Simulation summary

## As<sub>3</sub>Ga<sub>4</sub>In<sub>6</sub>P<sub>6</sub>Sb (space group Pm)
rSCAN results
remark: doubtful: it includes the strain energy of another functional's geometry
energy of mixing from In3Ga2P3As2 and In3Ga2P3Sb2 in the Cm structure: -2.581 meV/atom